{"formula": "NbCrN", "sg": "P4/nmm", "case": "-2% uniaxial strain along [001]", "xc": "r2SCAN+SOC", "DOS near EF (about ±0.2 eV) [states/eV per atom]": 0.370, "strain-induced change in total energy [meV/atom]": 6.846, "stress along the uniaxial loading direction (positive for tension) [GPa]": -10.14}
{"formula": "MoRu2Ni", "sg": "P-6m2", "case": "P = 1.5 GPa", "xc": "HSEsol", "DOS near EF (about ±0.2 eV) [states/eV per atom]": 0.893, "average Fermi velocity [10⁵ m/s]": 3.967}
{"formula": "MgZrZn6", "sg": "P4/mmm", "xc": "MS-B86bl", "DOS near EF (about ±0.2 eV) [states/eV per atom]": 0.533}
{"formula": "La3Zn2Ga", "sg": "P4/mmm", "case": "biaxially strained by +1.5% in the (100) plane, cell otherwise fixed", "xc": "rMS-RPBEl", "DOS near EF (about ±0.2 eV) [states/eV per atom]": 1.098}
{"formula": "Ti6C", "sg": "Cmmm", "xc": "revTPSS", "DOS near EF (about ±0.2 eV) [states/eV per atom]": 0.781}
{"formula": "NiPt3", "sg": "Pm-3m", "case": "cell parameters taken from TaPt3", "xc": "HSE", "DOS near EF (about ±0.2 eV) [states/eV per atom]": 0.722, "maximum spin magnetic moment on a single atom [μB]": 1.377}
{"formula": "L21 NbRu2Al", "xc": "LDA", "DOS near EF (about ±0.2 eV) [states/eV per atom]": 0.089}
{"formula": "Ba2CuAu", "sg": "R3m", "case": "cell parameters taken from Ba2CuZn", "xc": "r²SCAN", "DOS near EF (about ±0.2 eV) [states/eV per atom]": 0.677, "average Fermi velocity [10⁵ m/s]": 3.505, "direction-averaged Drude plasma frequency [eV]": 2.495, "ωp (basal plane) [eV]": 2.427, "bare c-axis plasma frequency ωp,c [eV]": 2.625, "ρ × λ (directional average) [10⁻¹⁶ Ω m²]": 38.96}